Computed values

* the aqueous conversion of [La(OH)3(H2O)4] (roughly pentagonal bipyramidal, singlet) to [La(OH)3(H2O)] (tetrahedral, singlet), balanced by liquid water: LC-ωPBE-D3(BJ)/SMD//B3LYP-D4 with no outer waters (remark: not checked against measurements) change in standard Gibbs free energy at 25 °C -30.4 kJ/mol
* aqueous conversion of [Ce(H2PO4)(H2O)8]³⁺ (tricapped trigonal prismatic, singlet, ligand bound by 1 phosphoryl O, protonated at phosphoryl O ×2) to [Ce(H3PO4)(OH)(H2O)6]³⁺ (square antiprismatic, singlet, ligand bound by 1 phosphoryl O, protonated at phosphoryl O ×3), balanced by liquid water; ligand, in any protonation state: phosphate: ωB97M-V/SMD//B3LYP-D4 with no outer waters (remark: not checked against measurements) change in standard Gibbs free energy at 25 °C -2.8 kJ/mol
* aqueous conversion of [Ru(NH2OH)2(H2O)4]³⁺ (octahedral, doublet, ligand bound by 1 O on N and 1 amine N, protonated at O on N and amine N) to [Ru(NH2OH)2(H2O)4]³⁺ (octahedral, doublet, ligand bound by 2 amine N, protonated at O on N ×2), ligand, in any protonation state: hydroxylamine: LC-ωPBE-D3(BJ)/SMD//B3LYP-D4 with no outer waters (remark: not checked against measurements) change in standard Gibbs free energy at 25 °C 0.7 kJ/mol
* the aqueous conversion of [Zn(C2H4O7P2)(H2O)3]²⁻ (distorted trigonal bipyramidal, singlet, ligand bound by 2 phosphoryl O, protonated at alcohol O) to [Zn(C2H5O7P2)(OH)(H2O)]²⁻ (tetrahedral, singlet, ligand bound by 2 phosphoryl O, protonated at alcohol O and phosphoryl O), balanced by liquid water; ligand, in any protonation state: 1-hydroxyethane-1,1-diphosphonate: LC-ωPBE-D3(BJ)/SMD//B3LYP-D4 with no outer waters (remark: not checked against measurements) change in standard Gibbs free energy at 25 °C -22.3 kJ/mol
* aqueous conversion of [Cu(CH3S)(H2O)4]⁺ (square pyramidal, doublet, ligand bound by 1 thiol S) to [Cu(CH3S)(H2O)3]⁺ (tetrahedral, doublet, ligand bound by 1 thiol S), balanced by liquid water; ligand, in any protonation state: methanethiolate: LC-ωPBE-D3(BJ)/SMD//B3LYP-D4 with no outer waters (remark: not checked against measurements) change in standard Gibbs free energy at 25 °C -6.5 kJ/mol
* aqueous conversion of [Mn(NO3)(H2O)5]⁺ (octahedral, sextet, ligand bound by 1 O) to [Mn(NO3)(H2O)4]⁺ (octahedral, sextet, ligand bound by 2 O), balanced by liquid water; ligand, in any protonation state: nitrate: r2SCAN-D4/SMD//B3LYP-D4 with no outer waters (remark: not checked against measurements) change in standard Gibbs free energy at 25 °C 0.5 kJ/mol
* aqueous conversion of [MoO3(C2H4NO2)]⁻ (distorted trigonal bipyramidal, singlet, ligand bound by 1 O on N and 1 carbonyl O, protonated at amide N) to [MoO3(C2H4NO2)(H2O)]⁻ (octahedral, singlet, ligand bound by 1 O on N and 1 carbonyl O, protonated at amide N), balanced by liquid water; ligand, in any protonation state: acetohydroxamate: PBE0-D3(BJ)/SMD//B3LYP-D4 with no outer waters (remark: not checked against measurements) change in standard Gibbs free energy at 25 °C 19.0 kJ/mol
* the aqueous conversion of [In(C2H3O2)2(H2O)4]⁺ (octahedral, singlet, ligand bound by 2 carboxyl O) to [In(C2H3O2)2(H2O)3]⁺ (pentagonal bipyramidal, singlet, ligand bound by 4 carboxyl O), balanced by liquid water; ligand, in any protonation state: acetate: ωB97M-V/SMD//B3LYP-D4 with 12 explicit outer waters and a learned potential's vibrations (remark: not checked against measurements; unsure by about 10 kJ/mol) change in standard Gibbs free energy at 25 °C 3.0 kJ/mol
* aqueous conversion of [La(SO4)(H2O)7]⁺ (capped square antiprismatic, singlet, ligand bound by 2 sulfuryl O) to [La(SO4)(H2O)8]⁺ (capped square antiprismatic, singlet, ligand bound by 1 sulfuryl O), balanced by liquid water; ligand, in any protonation state: sulfate: ωB97M-V/SMD//B3LYP-D4 with 12 explicit outer waters and a learned potential's vibrations (remark: not checked against measurements; unsure by about 10 kJ/mol) change in standard Gibbs free energy at 25 °C 10.0 kJ/mol
* aqueous conversion of [CrF2(H2O)3] (square pyramidal, quintet) to [CrF2(H2O)4] (octahedral, quintet), balanced by liquid water: r2SCAN-D4/SMD//B3LYP-D4 with no outer waters (remark: not checked against measurements) change in standard Gibbs free energy at 25 °C 14.0 kJ/mol
* the aqueous conversion of [Ga(NH3)3(OH)(H2O)2]²⁺ (octahedral, singlet) to [Ga(NH3)3(OH)]²⁺ (tetrahedral, singlet), balanced by liquid water: LC-ωPBE-D3(BJ)/SMD//B3LYP-D4 with no outer waters (remark: not checked against measurements) change in standard Gibbs free energy at 25 °C -15.0 kJ/mol
* the aqueous conversion of [Co(C2H4NO2)(H2O)4]⁺ (octahedral, quartet, ligand bound by 1 amine N and 1 carboxyl O) to [Co(C2H4NO2)(H2O)3]⁺ (trigonal bipyramidal, quartet, ligand bound by 1 amine N and 1 carboxyl O), balanced by liquid water; ligand, in any protonation state: glycinate: PBE0-D3(BJ)/SMD//B3LYP-D4 with no outer waters (remark: not checked against measurements) change in standard Gibbs free energy at 25 °C 13.0 kJ/mol
* aqueous conversion of [In(NH3)3(H2O)3]³⁺ (octahedral, singlet) to [In(NH3)3(H2O)2]³⁺ (trigonal bipyramidal, singlet), balanced by liquid water: PBE0-D3(BJ)/SMD//B3LYP-D4 with no outer waters (remark: not checked against measurements) change in standard Gibbs free energy at 25 °C 16.6 kJ/mol
* aqueous conversion of [Mg(C2H3O2)(H2O)5]⁺ (octahedral, singlet, ligand bound by 1 carboxyl O) to [Mg(C2H3O2)(H2O)4]⁺ (octahedral, singlet, ligand bound by 2 carboxyl O), balanced by liquid water; ligand, in any protonation state: acetate: LC-ωPBE-D3(BJ)/SMD//B3LYP-D4 with no outer waters (remark: not checked against measurements) change in standard Gibbs free energy at 25 °C 2.9 kJ/mol
* aqueous conversion of [In(C7H5O3)(OH)(H2O)4]⁺ (octahedral, singlet, ligand bound by 1 carboxyl O, protonated at phenolic O) to [In(C7H5O3)(OH)(H2O)3]⁺ (octahedral, singlet, ligand bound by 2 carboxyl O, protonated at phenolic O), balanced by liquid water; ligand, in any protonation state: salicylate: ωB97M-V/SMD//B3LYP-D4 with no outer waters (remark: not checked against measurements) change in standard Gibbs free energy at 25 °C -0.3 kJ/mol
* aqueous conversion of [Hf(HPO4)(OH)4(H2O)]²⁻ (octahedral, singlet, ligand bound by 1 phosphoryl O, protonated at phosphoryl O) to [Hf(H2PO4)(OH)5]²⁻ (octahedral, singlet, ligand bound by 1 phosphoryl O, protonated at phosphoryl O ×2), balanced by liquid water; ligand, in any protonation state: phosphate: ωB97M-V/SMD//B3LYP-D4 with 12 explicit outer waters and a learned potential's vibrations (remark: not checked against measurements; unsure by about 10 kJ/mol) change in standard Gibbs free energy at 25 °C 13.0 kJ/mol
* aqueous conversion of [Al(C6H4O2)(OH)(H2O)3] (octahedral, singlet, ligand bound by 2 phenolic O) to [Al(C6H4O2)(OH)(H2O)2] (trigonal bipyramidal, singlet, ligand bound by 2 phenolic O), balanced by liquid water; ligand, in any protonation state: catecholate: ωB97M-V/SMD//B3LYP-D4 with 12 explicit outer waters and a learned potential's vibrations (remark: not checked against measurements; unsure by about 10 kJ/mol) change in standard Gibbs free energy at 25 °C 31.0 kJ/mol
* octahedral-to-trigonal-bipyramidal conversion [InF2(OH)(H2O)3] → [InF2(OH)(H2O)2] in water (both S = 0), balanced by liquid water: ωB97M-V/SMD//B3LYP-D4 with no outer waters (remark: not checked against measurements) change in standard Gibbs free energy at 25 °C 9.6 kJ/mol
* aqueous conversion of [MoO2(C2H4NO2)(OH)(H2O)] (distorted octahedral, singlet, ligand bound by 1 amine N and 1 carboxyl O) to [MoO3(C2H5NO2)] (tetrahedral, singlet, ligand bound by 1 carboxyl O, protonated at amine N), balanced by liquid water; ligand, in any protonation state: glycinate: ωB97M-V/SMD//B3LYP-D4 with no outer waters (remark: not checked against measurements) change in standard Gibbs free energy at 25 °C 3.4 kJ/mol
* aqueous conversion of [VOF(OH)2] (tetrahedral, singlet) to [VO2F(H2O)2] (trigonal bipyramidal, singlet), balanced by liquid water: r2SCAN-D4/SMD//B3LYP-D4 with no outer waters (remark: not checked against measurements) change in standard Gibbs free energy at 25 °C 27.2 kJ/mol
* aqueous conversion of [Ti(C4H5O4)(OH)3(H2O)] (distorted octahedral, singlet, ligand bound by 2 carboxyl O, protonated at carboxyl O) to [Ti(C4H5O4)(OH)3(H2O)2] (octahedral, singlet, ligand bound by 1 carboxyl O, protonated at carboxyl O), balanced by liquid water; ligand, in any protonation state: succinate: ωB97M-V/SMD//B3LYP-D4 with no outer waters (remark: not checked against measurements) change in standard Gibbs free energy at 25 °C 2.2 kJ/mol
* the aqueous conversion of [Cu(NO3)2(H2O)4] (octahedral, doublet, ligand bound by 2 O) to [Cu(NO3)2(H2O)2] (square planar, doublet, ligand bound by 2 O), balanced by liquid water; ligand, in any protonation state: nitrate: LC-ωPBE-D3(BJ)/SMD//B3LYP-D4 with no outer waters (remark: not checked against measurements) change in standard Gibbs free energy at 25 °C -11.7 kJ/mol
* aqueous conversion of [Hf(HPO4)(H2O)6]²⁺ (dodecahedral, singlet, ligand bound by 2 phosphoryl O, protonated at phosphoryl O) to [Hf(H2PO4)(OH)(H2O)4]²⁺ (pentagonal bipyramidal, singlet, ligand bound by 2 phosphoryl O, protonated at phosphoryl O ×2), balanced by liquid water; ligand, in any protonation state: phosphate: r2SCAN-D4/SMD//B3LYP-D4 with no outer waters (remark: not checked against measurements) change in standard Gibbs free energy at 25 °C 1.1 kJ/mol
* aqueous conversion of [Ce(C2H4NO2)(OH)(H2O)5]⁺ (distorted dodecahedral, doublet, ligand bound by 1 amine N and 1 carboxyl O) to [Ce(C2H4NO2)(OH)(H2O)3]⁺ (octahedral, doublet, ligand bound by 1 amine N and 1 carboxyl O), balanced by liquid water; ligand, in any protonation state: glycinate: r2SCAN-D4/SMD//B3LYP-D4 with no outer waters (remark: not checked against measurements; Ce's f orbital was held fixed, which can move it by several kJ/mol) change in standard Gibbs free energy at 25 °C 7.2 kJ/mol
* aqueous conversion of [Sb(C3H2O4)(OH)(H2O)] (seesaw, singlet, ligand bound by 2 carboxyl O) to [Sb(C3H3O4)(OH)2] (trigonal pyramidal, singlet, ligand bound by 1 carboxyl O, protonated at carboxyl O), balanced by liquid water; ligand, in any protonation state: malonate: LC-ωPBE-D3(BJ)/SMD//B3LYP-D4 with no outer waters (remark: not checked against measurements) change in standard Gibbs free energy at 25 °C 4.3 kJ/mol
* the aqueous conversion of [Mn(C2H6O7P2)(H2O)4] (octahedral, sextet, ligand bound by 2 phosphoryl O, protonated at alcohol O and phosphoryl O ×2) to [Mn(C2H6O7P2)(H2O)3] (trigonal bipyramidal, sextet, ligand bound by 2 phosphoryl O, protonated at alcohol O and phosphoryl O ×2), balanced by liquid water; ligand, in any protonation state: 1-hydroxyethane-1,1-diphosphonate: LC-ωPBE-D3(BJ)/SMD//B3LYP-D4 with no outer waters (remark: not checked against measurements) change in standard Gibbs free energy at 25 °C 5.1 kJ/mol
* the aqueous conversion of [ScCl(H2O)7]²⁺ (square antiprismatic, singlet) to [ScCl(H2O)5]²⁺ (octahedral, singlet), balanced by liquid water: ωB97M-V/SMD//B3LYP-D4 with 12 explicit outer waters and a learned potential's vibrations (remark: not checked against measurements; unsure by about 10 kJ/mol) change in standard Gibbs free energy at 25 °C 1.0 kJ/mol
* aqueous conversion of [Cu(C3H3O4)(H2O)4]⁺ (square pyramidal, doublet, ligand bound by 1 carboxyl O, protonated at carboxyl O) to [Cu(C3H3O4)(H2O)5]⁺ (octahedral, doublet, ligand bound by 1 carboxyl O, protonated at carboxyl O), balanced by liquid water; ligand, in any protonation state: malonate: LC-ωPBE-D3(BJ)/SMD//B3LYP-D4 with no outer waters (remark: not checked against measurements) change in standard Gibbs free energy at 25 °C 10.0 kJ/mol
* aqueous conversion of [In(OH)(H2O)5]²⁺ (octahedral, singlet) to [In(OH)(H2O)6]²⁺ (pentagonal bipyramidal, singlet), balanced by liquid water: PBE0-D3(BJ)/SMD//B3LYP-D4 with no outer waters (remark: not checked against measurements) change in standard Gibbs free energy at 25 °C 20.2 kJ/mol
* aqueous conversion of [Cu(C3H3NS)(H2O)3]⁺ (distorted tetrahedral, singlet, ligand bound by 1 ring N) to [Cu(C3H3NS)(H2O)]⁺ (linear, singlet, ligand bound by 1 ring N), balanced by liquid water; ligand, in any protonation state: thiazole: PBE0-D3(BJ)/SMD//B3LYP-D4 with no outer waters (remark: not checked against measurements) change in standard Gibbs free energy at 25 °C -14.0 kJ/mol
* the aqueous conversion of [Cu(CO3)(H2O)4] (distorted octahedral, doublet, ligand bound by 2 O) to [Cu(CO3)(H2O)3] (square pyramidal, doublet, ligand bound by 2 O), balanced by liquid water; ligand, in any protonation state: carbonate: ωB97M-V/SMD//B3LYP-D4 with no outer waters (remark: not checked against measurements) change in standard Gibbs free energy at 25 °C -6.8 kJ/mol
* aqueous conversion of [Cu(HO2)(OH)(H2O)3] (square pyramidal, doublet, ligand bound by 1 O, protonated at O) to [Cu(HO2)(OH)(H2O)2] (square planar, doublet, ligand bound by 1 O, protonated at O), balanced by liquid water; ligand, in any protonation state: peroxide: PBE0-D3(BJ)/SMD//B3LYP-D4 with no outer waters (remark: not checked against measurements) change in standard Gibbs free energy at 25 °C -2.5 kJ/mol